Computed values

At the HSE level, the B_Si-Ti_Hf complex in hafnon (HfSiO4) (ground-state structure at each charge state q) (remark: the pair may not be bound; not checked against measurements) shows a transition level above valence band (-2/-3) of 6.47 eV, a pressure coefficient of the transition level's height above the valence band (-2/-3) of 48 meV/GPa and a pressure coefficient of the transition level's depth below the conduction band (-2/-3) of -23 meV/GPa.
At the r²SCAN level, the Ga_Hf-N_O complex in ordered Hf0.5Zr0.5O2 in #7 (atomically ordered alloy, global-minimum geometry for each charge state q) (remark: its two charges lie on unlike sites or axes; not checked against measurements) shows a transition level above valence band (+2/+1) of 1.08 eV, a pressure coefficient of the transition level's height above the valence band (+2/+1) of 2 meV/GPa and a pressure coefficient of the transition level's depth below the conduction band (+2/+1) of 11 meV/GPa.
According to r²SCAN, the C_O-P_Si complex in quartz (SiO2) in #154 (spin magnetic moments of 1 and 2 μB in charge states +2 and +1, respectively, metastable in charge state +1) (remark: one charge is never the lowest (negative U); it has rearranged away from the named sites; the pair isn't bound at some charges; this method missed its lab check) has a transition level above valence band (+2/+1) of 2.50 eV and a transition level below conduction band (+2/+1) of 4.10 eV.
At the HSE level, B_P in cubic ordered Ga0.25Al0.75P in #215 (chemically ordered alloy) shows a transition level above valence band (0/-1) of 0.55 eV, a transition level below conduction band (0/-1) of 1.75 eV, a transition level above valence band (-1/-2) of 1.19 eV and a transition level below conduction band (-1/-2) of 1.11 eV.
According to HSE, Pd_Ga in cubic ordered Ga0.75Al0.25P in #215 (chemically ordered alloy) (remark: less sure for a partly filled d or f shell; a charge may not be stable) has a transition level above valence band (-2/-3) of 2.20 eV and a transition level below conduction band (-2/-3) of 0.09 eV.
At the HISS level, the Li_Zn-Sn_Ga complex in monoclinic ZnGaInO4 in #10 (ordered cation arrangement, net magnetization 1 μB (q = +1), 0 μB (q = 0)) (remark: this method missed its lab check) shows a transition level above valence band (+1/0) of 0.73 eV and a transition level below conduction band (+1/0) of 3.31 eV.
According to HSEsol, Re_Zn in zincite (ZnO) (ground-state structure at each charge state q) (remark: not checked against measurements) has a transition level above valence band (+3/+2) of 1.93 eV, a pressure coefficient of the transition level's height above the valence band (+3/+2) of -35 meV/GPa and a pressure coefficient of the transition level's depth below the conduction band (+3/+2) of 49 meV/GPa.
At the HISS level, Ag_Sn in rutile SnO2 in #136 (total magnetic moment 1 μB for q = 0 and 2 μB for q = -1) (remark: this method missed its lab check) shows a transition level above valence band (0/-1) of 1.71 eV and a transition level below conduction band (0/-1) of 2.34 eV.
At the HSE06 + a hydrogenic model with r2SCAN's band mass level, Er substituting for Ge in ordered GeSe0.25S0.75 in P-1, No. 2 (ordered alloy, Wyckoff position 2i, coordinated by 3 S at an average distance of 2.44 Å) (remark: this method missed its lab check; 4f levels left out) shows a transition level above valence band (+1/0) of 1.61 eV and a transition level below conduction band (+1/0) of 0.03 eV.
At the HSE level, Rh_La in rhombohedral AlLaO3 in #167 (remark: less sure for a partly filled d or f shell; r2SCAN misplaces the host's 4f levels; a charge may not be stable; the host's gap may be too narrow) shows a transition level above valence band (+3/+2) of 0.14 eV, a transition level below conduction band (+3/+2) of 5.34 eV, a transition level above valence band (-2/-3) of 5.21 eV and a transition level below conduction band (-2/-3) of 0.26 eV.
According to HSE, Sb_Ga in zinc-blende GaP in #216 (total magnetic moment 0 μB for q = +2 and 1 μB for q = +1) has a transition level above valence band (+2/+1) of 1.08 eV and a transition level below conduction band (+2/+1) of 1.18 eV.
At the HISS level, Ta_Ga in monoclinic Ga2O3 (6-fold O-coordinated Ga site, mean distance 2.00 Å, total magnetic moment 0 μB for q = +2 and 1 μB for q = +1) (remark: this method missed its lab check) shows a transition level above valence band (+2/+1) of 4.40 eV and a transition level below conduction band (+2/+1) of 0.99 eV.
According to r2SCAN+rVV10 with HSE06 band edges + a hydrogenic model with r2SCAN's band mass, Na_i in rhombohedral Bi2Te3 in #166 (remark: a lower state may be missing; spin-orbit coupling matters here, and is left out; this method missed its lab check) has a transition level above valence band (+1/0) of 0.84 eV and a transition level below conduction band (+1/0) of 0.00 eV.
At the HSE level, Ir on Al's site in Al7BN8 in Cm (an ordered alloy, on the 4b site with 4 N neighbours at a mean 1.90 Å) (remark: spin-orbit coupling matters here, and is left out; less sure for a partly filled d or f shell; a charge may not be stable; the host's gap may be too narrow) shows a transition level above valence band (+3/+2) of 0.24 eV and a transition level below conduction band (+3/+2) of 4.80 eV.
At the r²SCAN level, B on C's site next to a vacancy of C in C in Fd-3m (net spin 0 μB at charge +1 and 1 μB at charge 0) (remark: this method missed its lab check) shows a transition level above valence band (+1/0) of 0.47 eV and a transition level below conduction band (+1/0) of 3.89 eV.
At the G₀W₀@r2SCAN + r2SCAN relaxation energies level, Zn_Zr in polar orthorhombic ZrO2 (remark: the host's gap may be too narrow; the carriers probably lie mostly on the host's atoms; a doubtful quasiparticle; not converged with the cell's size; not checked against measurements) shows a transition level above valence band (+2/0) of 0.88 eV.
At the HSE level, the Au_Si-Bi_Si complex in diamond cubic Si in #227 (spin magnetic moments of 3 and 2 μB in charge states +1 and 0, respectively, metastable in charge state 0) (remark: the spin is unsure) shows a transition level above valence band (+1/0) of 0.24 eV and a transition level below conduction band (+1/0) of 0.90 eV.
At the rev-vdW-DF2 level, substitutional defect Zn_Hf in an unsupported 1T-HfS2 sheet one monolayer thick (remark: such values missed their lab check) shows a transition level above valence band (+2/0) of -0.18 eV, a transition level below conduction band (+2/0) of 1.40 eV, a transition level relative to the vacuum level (+2/0) of -6.70 eV, a transition level above valence band (0/-2) of 0.60 eV, a transition level below conduction band (0/-2) of 0.63 eV and a transition level relative to the vacuum level (0/-2) of -5.92 eV.
According to DD-r2SCAN, Au_Ti in antiferrodistortive TiSrO3 (total magnetic moment 0 μB for q = -1 and 1 μB for q = -2) (remark: one charge is never the lowest (negative U); depends on the cell's size; may include a distortion of the host itself) has a transition level above valence band (-1/-2) of 2.66 eV and a transition level below conduction band (-1/-2) of 1.10 eV.
At the DD-PBE0 on r2SCAN geometries level, an excess Sr atom dissolved in OSG (SiCOH) with 1 methyl : 3 Si (cell average, taking the minimum-energy configuration from each cell) (remark: not checked against measurements; the glass is a bond-switching model) shows a transition level above valence band (+2/0) of 6.45 eV.
At the HSE level, the Si_Hf-Sn_Hf complex in monoclinic HfO2 in #14 (ground-state structure at each charge state q) (remark: its two charges lie on unlike sites or axes; not checked against measurements) shows a transition level above valence band (0/-2) of 4.23 eV, a pressure coefficient of the transition level's height above the valence band (0/-2) of 35 meV/GPa and a pressure coefficient of the transition level's depth below the conduction band (0/-2) of -34 meV/GPa.
According to r2SCAN+rVV10, an interstitial of W within the atomic layer of free-standing single-layer WSi2N4 (remark: the same atoms are lower as another defect; such values missed their lab check) has a transition level above valence band (+1/0) of 0.32 eV, a transition level below conduction band (+1/0) of 1.92 eV, a transition level relative to the vacuum level (+1/0) of -4.90 eV, a transition level above valence band (0/-1) of 1.94 eV, a transition level below conduction band (0/-1) of 0.30 eV and a transition level relative to the vacuum level (0/-1) of -3.28 eV.
According to HSE, a vacancy of Mo beside O on S's site in free-standing monolayer 2H-MoS2 (remark: a charge is only barely stable; such values missed their lab check) has a transition level above valence band (-1/-2) of 2.12 eV, a transition level below conduction band (-1/-2) of 0.10 eV and a transition level relative to the vacuum level (-1/-2) of -4.26 eV.
According to r²SCAN, V_O in bixbyite Sc2O3 (total magnetic moment 0 μB for q = 0 and 1 μB for q = -1) (remark: one charge would lose its carrier to a band; this method missed its lab check) has a transition level above valence band (0/-1) of 4.54 eV and a transition level below conduction band (0/-1) of -0.10 eV.